With RPBE, we obtain for interstitial C next to a vacancy of Al in Zr4Al3 [P6/mmm] (in a hole beside the vacant site) (remark: not checked against measurements) a formation energy relative to that of off-center C on Al's site of -0.22 eV, a formation energy relative to the most stable C site in the extreme Zr-rich limit, where a native defect has zero formation energy of 0.54 eV, a formation energy relative to the most stable C site in the extreme Al-rich limit, where a native defect has zero formation energy of 2.12 eV and a ΔE_f relative to the most stable C site (midpoint chemical potentials) of 1.33 eV.